Simulation summary

Task: estimate the PET-OMat-S (machine-learned potential) result for cubic Mn3Ga (Pm-3n).
Answer: G_VRH 103.7 GPa, VRH-averaged elastic modulus E 260.2 GPa, second-order elastic constant C11 341.9 GPa, second-order elastic constant C12 94.08 GPa, second-order elastic constant C44 92.04 GPa and Poisson's ratio (Voigt–Reuss–Hill average) 0.255